DFT results

When substitutional Sr on the Ca site (Sr_Ca) (site 3 of 3) in Ca3Gd4O9 [R3] (substitution level 1/6) is calculated with DFT-PBEsol, the lattice parameter along the a axis is 5.830 Å, the lattice parameter c is 25.28 Å, the mean dopant–neighbour distance over the 3 closest atoms is 2.391 Å and the per-atom volume change ΔV/V_0 is 1.017 %.
We ran PET-OMat-S (machine-learned potential) on Al12Co2Ni [C2/m] and found that its formation energy is -0.21 eV per atom.
When Pb substituting for Ta in 1T-TaS2 [P-3m1] (1 in 18) is calculated with optB88-vdW (remark: doubtful: it includes the strain energy of another functional's geometry), the substitutional energy is 3.97 eV.
When a (11-20)-oriented surface of MgLaPd2 [R-3m] (9.0 Å thin film) is calculated with DFT-HSE06, the vacuum work function is 3.48 eV.
We ran MACE-MPA-0 (machine-learned potential) on substitutional Ir on the Co site (Ir_Co) in fluorite-type cobalt disilicide (substitution level 1/8) and found that its substitutional energy is 0.16 eV.
We ran SOGGA on a (11-20)-oriented surface of HNiOCl [P63mc] (8.3 Å thin film) (remark: doubtful: it includes the strain energy of another functional's geometry) and found that its surface energy per unit area is 0.46 J/m^2.
We ran r2SCAN+D3(BJ)+SOC on a (11-20)-oriented surface of ordered Hf0.5Ti1.5BiP [P3m1] (9.2 Å thin film) (remark: doubtful: it includes the strain energy of another functional's geometry) and found that its surface energy per unit area is 1.77 J/m^2.
We ran DFT-PBEsol on Zr2NbMo3N6 [P312] and found that its DOS near E_F (about ±0.4 eV) is 0.377 states/eV per atom.
When Hf6Ir5Rh [P-1] is calculated with DFT-r2SCAN, the DOS near E_F (about ±0.4 eV) is 0.441 states/eV per atom.
When SrCa4Au2 [P21/m] is calculated with MACE-MPA-0 (machine-learned potential), the atomic volume is 32.9 A^3/atom.
We ran DFT (LDA) on a (11-20)-oriented surface of rocksalt tin monotelluride [Fm-3m] (4.4 Å thin film) and found that its valence band maximum below the vacuum level is 4.61 eV.
When substitutional Bi on the Te site (Bi_Te) (next to 1 Cd, 1 Hg and 2 Mg) in ordered Mg0.5Cd0.25Hg0.25Te [Amm2] (substitution level 1/16) is calculated with MACE-MPA-0 (machine-learned potential), the substitutional energy is 1.60 eV.
When substitutional Ru on the Al site (Ru_Al) in cubic aluminum antimonide (substitution level 1/16) is calculated with DFT-HSE06, the net spin magnetization integrated over the cell is 1 Bohr magnetons and the largest local magnetic moment (spin contribution) is 0.516 Bohr magnetons.
When a (100)-oriented surface of Hf2Ti4In3 [C2/m] (13.8 Å thin film) is calculated with r2SCAN+D3(BJ), the vacuum work function is 3.87 eV.
We ran MS-B86bl on the (110) surface of MgScRhPt [F-43m] (4.5 Å film) and found that its DOS near E_F (about ±0.2 eV) is 0.332 states/eV per atom.
We ran DFT-r2SCAN on a neutral B-on-Mg antisite in Mg2Ir5ZnB2 [P4/mbm] (40-atom cell, from the pure elements) (remark: doubtful) and found that its E_form is 3.15 eV.
We ran DFT-PBEsol on Ta3Si5Ge [C2] and found that its formation energy is -0.53 eV per atom.
When a (100)-oriented film of Rh2Ge (thickness ≈ 11 Å, Au substituted for the outermost Rh) is calculated with HSEsol, the DOS near E_F (about ±0.2 eV) is 0.446 states/eV per atom.
When a (010)-oriented surface of Pd8Zn3P2 [Cmmm] (12.7 Å thin film) is calculated with DFT-r2SCAN, the calculated band gap is 0.00 eV.
When substitutional F on the O site (F_O) in La2OS2 [Ibam] (substitution level 1/6) is calculated with DFT-r2SCAN, the lattice parameter along the a axis is 6.487 Å, the b lattice parameter is 11.71 Å, the lattice parameter c is 5.914 Å, the mean dopant–neighbour distance over the 4 closest atoms is 2.502 Å and the per-atom volume change ΔV/V_0 is -0.569 %.
When substitutional Ge on the As site (Ge_As) in Sc8CAs3S3 [R-3m] (substitution level 1/6) is calculated with PET-OMat-S (machine-learned potential), the substitutional energy is 1.26 eV.
We ran DFT-r2SCAN on NbTa8 [I4/mmm] and found that its atomic volume is 18.0 A^3/atom.
We ran DD-PBE0 on Zr3TiO8 [Fmm2] and found that its calculated largest spacing between adjacent energy levels near the Fermi level is 5.057 eV and its calculated energy of the lowest unoccupied state relative to the highest occupied state is 5.057 eV.
When a (100)-oriented surface of Au2SnBi [Pmmn] (8.8 Å thin film) is calculated with vdW-DF3-opt1 (remark: doubtful: it includes the strain energy of another functional's geometry), the surface energy per unit area is 0.77 J/m^2.
We ran DFT-r2SCAN on HfWO4 [C2/m] and found that its lattice parameter along the a axis is 12.84 Å, its b lattice parameter is 4.019 Å, its lattice parameter c is 6.596 Å, its ρ_calc is 8.817 g/cm^3, its average nearest-neighbor distance ⟨d_NN⟩ is 1.970 Å and its lattice angle β of the conventional cell is 109.3 degrees.
We ran DFT-HSE06 on Ti3MoAl2 [P-3m1] and found that its calculated band gap is 0.00 eV.
When a (110)-oriented surface of ScZrNi2 [Fm-3m] (6.7 Å thin film) is calculated with GAM, the DOS near E_F (about ±0.2 eV) is 0.951 states/eV per atom.
We ran MACE-MPA-0+D3(BJ) (machine-learned potential) on Ag2CdGeSe2Te2 [Fmm2] and found that its formation energy is -0.17 eV per atom.
We ran DFT-PBEsol on MnFe6PtNi2 [P4mm] (remark: doubtful: it relaxed to a cell whose proportions differ from the given one's by over 8%) and found that its DOS near E_F (about ±0.4 eV) is 1.044 states/eV per atom, its DOS spin polarization near E_F is -15.96 %, its isotropic shear modulus μ (Hill approximation) is 76.90 GPa, its Young's modulus (Voigt–Reuss–Hill average) is 204.2 GPa, its elastic stiffness coefficient c11 is 418.2 GPa and its elastic stiffness coefficient c12 is 44.06 GPa.
When ordered PbSnSe0.5Te1.5 [R3m] is calculated with DFT (LDA), the formation energy is -0.34 eV per atom.
We ran r2SCAN+rVV10 on substitutional Bi on the Mo site (Bi_Mo) (site 3 of 3) in TaMo3Se8 [Pm] (substitution level 1/6) and found that its lattice parameter along the a axis is 6.741 Å, its b lattice parameter is 3.465 Å, its lattice parameter c is 11.79 Å, its mean dopant–neighbour distance over the 6 closest atoms is 2.801 Å and its per-atom volume change ΔV/V_0 is 6.051 %.
We ran vdW-DF-cx on a neutral Sb monovacancy (V_Sb) (next to 1 Ga and 3 In) in ordered In0.5Ga0.125Al0.375Sb [R3m] (32-site supercell, all Δμ = 0 relative to the elemental phases) (remark: doubtful: it includes the strain energy of another functional's geometry) and found that its E_form is 2.05 eV.